Computed values

r²SCAN gives GdMn2B6 in Immm a magnetic moment per atom of 0.00 Bohr magnetons per atom. r²SCAN gives Cr3S4-type Co3Se4 a theoretical energy band gap of 0.00 eV. GGA-PBE predicts that Eu7Mn2S10 in R-3m has a theoretical energy band gap of 0.00 eV. r²SCAN predicts that triclinic C2 Cu1 Fe1 O6 in P-1 has a V/N of 9.5 Å³ per atom. r²SCAN predicts that tetragonal N3 Zr4 in I4/mmm has a V/N of 13.8 Å³ per atom. r²SCAN gives tetragonal Si2 Sn1 Ta6 in I4/mcm a V/N of 17.2 Å³ per atom. r²SCAN+U gives tetragonal La1 Mn2 O5 Sr1 in P4/mmm a V/N of 13.4 Å³ per atom. HSE06 gives monoclinic Cl6 N1 P1 Si1 in C2/m a theoretical smallest direct gap of 4.55 eV. GGA-PBE gives tetragonal Cu1 Sn1 Th1 in I41md a ρ of 9.52 g/cm3, a decomposition energy (negative if stable) of 14 meV per atom, a cohesive energy of the solid of 4.77 eV atom⁻¹ and a density of states at the Fermi energy of 0.82 per eV per atom. r²SCAN+rVV10 gives orthorhombic Cl5 In4 K1 in Immm a formation energy from the elements of -1.19 eV atom⁻¹. HSE06 gives tetragonal Ge1 N2 Sr2 in P42/mbc a theoretical smallest direct gap of 0.38 eV. DD-r²SCANH gives cubic Al1 F3 He1 in Pm-3m an energy by which the lowest direct gap exceeds the band gap with the DD-r2SCANH functional of 0.80 eV.